Task: estimate the HSE06 on r²SCAN geometries result for an O atom (of a hydroxyl; neighbours Zn at 2.05 Å (which has 4 O), In at 2.16 Å (5 O); H at 0.962 Å; 0.96 Å from the defect) at interstitial H (charge -1; as a hydroxyl; nearest metals Zn at 2.7 Å, In at 2.8 Å, Ga at 2.8 Å, In at 3.0 Å and Zn at 3.1 Å) in InGaZnO4 in a low-density amorphous state at 5.24 g/cm³ (remark: such values missed their lab check; a learned potential made the glass; metals trap two of the electrons, and in HSE06 such forms are almost never as stable as charge +1; includes a lasting rearrangement of the glass).
Answer: ¹⁷O quadrupolar coupling constant C_Q -7.34 MHz and EFG asymmetry parameter η 0.59